Calculations on Ir$_{16}$LiO$_{48}$Sr$_7$ in #8 with DFT-r2SCAN yield a computed VBM–CBM gap of 0.09 eV.

Calculations on the (001) facet of R-diniobium pentoxide with r²SCAN+rVV10 yield an ionisation energy of 8.99 eV. Experiment gives Nb2O5 (phase not stated) an ionisation energy of 7.79 eV.

With DFT-HSE06, we obtain for magnesium gallium oxide in #13 a computed minimum direct band gap of 4.71 eV, a computed band gap with SOC of 4.66 eV, a theoretical density of 5.35 g/cc and an E$_{compound}$ − E$_{competing}$ phases of -39 meV/atom. In experiments on MgGa2O4 (spinel, Fd-3m), the density is 5.317 g/cm³ (single crystal, X-ray density).

Calculations on the (11-23) facet of Cu$_2$NiSn$_3$ in #167 with RPBE yield an E$_{ads}$(H) from RPBE of 0.05 eV, an E$_{ads}$(S) from RPBE of -0.71 eV and a RPBE adsorption energy of H relative to that of S of 0.76 eV.

Calculations on the (112) facet of S$_6$Sc$_2$Ta in #162 with r²SCAN+D4 yield a surface energy per unit area of 0.18 J m-2.

With DFT-r2SCAN, we obtain for the (20-1) facet of GaGe$_5$Ta$_3$ in #5 an electron work function of 4.36 eV.

Calculations on Bi$_2$OSr$_3$ in #63 with r²SCAN+rVV10 yield a volume per atom of 30.5 Å^3/atom.

Calculations on Co$_2$InSnW$_4$ in #63 with DFT-r2SCAN yield a bulk modulus of 176 GPa.

With r²SCAN+DMFT at 600 K with a fixed double counting, we obtain for Y3Co in Pnma (double counting: fixed, kelvin: 600) a proportion of states on the magnetic ions at the poorer edge of the DMFT band gap, defined as 0 if the gap is absent or set by a broad band of 0.00 %.

With r²SCAN+rVV10, we obtain for BaPtSr in #160 a theoretical density of 5.66 g/cc, an E$_{compound}$ − E$_{competing}$ phases of 31 meV/atom, an atomization energy per atom of 4.07 eV per atom and a total density of states (TDOS) at E$_F$ of 0.37 per eV per atom.

Calculations on Ga$_4$N$_{16}$Sb$_3$TaZn$_8$ in #81 with DFT-HSE06 yield a computed VBM–CBM gap of 2.23 eV.

With DFT-r2SCAN, we obtain for Rb2Si4O9 in P63/m a mean LO-phonon energy E$_{LO}$ of 70 meV.